First-principles data

1. tetragonal Fe2La2O3S2 (I4/mmm): SevenNet-0 (machine-learned potential) volume 16.8 Å³ per atom